Simulation summary

| Compound | Case | Theory | Mean bond length from In to the ligand's amine N [Å] | Mean bond length from In to the ligand's thiol S [Å] | Mean bond length from In to water [Å] | Number of hydrogen bonds donated to the outer waters | Number of hydrogen bonds accepted from the outer waters |
|---|---|---|---|---|---|---|---|
| aqueous [In(C3H5NO2S)(H2O)4]⁺ | octahedral, singlet, ligand bound by 1 amine N and 1 thiol S; ligand, in any protonation state: L-cysteinate | B3LYP-D4/C-PCM with 12 explicit outer waters | 2.297 | 2.496 | 2.236 | 7 | 4 |